Crystal; Case; Theory; Mean length of the Sb atom's bonds to the host (in the second atomic layer) [Å]; Mean length of the Sb atom's bonds to the host (in the top atomic layer, without that site's H) [Å]
H-covered Si(001)-2×1, strained by −1.5% in its plane; neutral Sb atom on Si's site, 2.29 nm² cell; r²SCAN+rVV10; 2.58; 2.62